Simulation summary

Q: What does r2SCAN+D4 give for GaSbSe (space group Pbam)?
A: The density is 5.36 g/cc and the energy above the convex hull of competing phases is 10 meV atom⁻¹.

Task: estimate the HSE06 hybrid DFT result for NiGeO3 (space group R-3).
Answer: net magnetic moment μ 0.00 μ_B/atom

Task: estimate the r2SCAN meta-GGA result for the (111) face of LaB6 (lanthanum hexaboride) (space group Pm-3m).
Answer: surface energy 1.63 J m-2

Task: estimate the HSE06 hybrid DFT result for LiMgGeS3 (space group P-31m).
Answer: calculated band-gap energy 3.20 eV
Experiment gives LiMgGeS3 (phase not stated) a band gap of 3.18 eV.

Q: What does r2SCAN+rVV10 give for ordered ZnSn0.5Ge0.5N2 (space group Pc)?
A: The E_f is -0.27 eV atom⁻¹.

Task: estimate the a hydrogen-like model (on r2SCAN+rVV10's band mass) result for a Br substitutional on S in β-tin monosulfide (space group Cmcm) (remark: a hydrogen-like estimate).
Answer: HSE06 trap depth of the deepest defect level, relative to the nearest band edge 0.00 eV and ionisation energy of the Br donor (E_CBM − ED) from HSE06 0.00 eV

Q: What does GW (G0W0@r2SCAN) give for Cu2MoTe4 (space group I-42m) (start: r²SCAN)?
A: The calculated band-gap energy is 0.96 eV.

Task: estimate the r2SCAN+U+rVV10 result for LiCuO2 (space group C2/m).
Answer: density 4.68 g/cc and energy above the convex hull of competing phases 21 meV atom⁻¹

Q: What does r2SCAN meta-GGA give for Ti2CoAl3 (space group P-4m2) (remark: the magnetic order is undecided)?
A: The site magnetic moment (max.) is 1.25 Bohr magnetons, the volume magnetization μ0M is 0.00 T, the abs(P(EF)) is 0.00 % and the energetic preference for ferromagnetism over the lowest-lying alternative ordering is -3 meV per magnetic atom.

Task: estimate the r2SCAN meta-GGA result for the (211) face of antiperovskite La3SnN.
Answer: surface energy 0.93 J m-2

Q: What does r2SCAN meta-GGA give for La8Pd8Sn4H (space group Amm2)?
A: The E_f is -0.92 eV atom⁻¹.

Task: estimate the r2SCAN meta-GGA result for Sc2Ru3RhAl4 (space group P4mm).
Answer: E_f -0.80 eV atom⁻¹

Task: estimate the r2SCAN meta-GGA result for LuZn(PO4)(SO4) (space group I-4m2).
Answer: volume per atom 11.1 Å³/atom

Q: What does r2SCAN meta-GGA give for an interstitial He atom in CsZr18Se4S12 (space group Cmm2)?
A: The binding energy for single-He insertion is -0.02 eV, the lattice volume expansion due to a single helium interstitial is 0.8 Å3 and the change in total magnetic moment of the cell on adding one He atom is 0.00 Bohr magnetons.

Task: estimate the r2SCAN meta-GGA result for Sn(AsO4)(OH)·H2O (space group P-1).
Answer: volume per atom 11.6 Å³/atom

Q: What does r2SCAN meta-GGA give for LiMg3V3O7 (space group R3)?
A: The compression modulus is 172 GPa.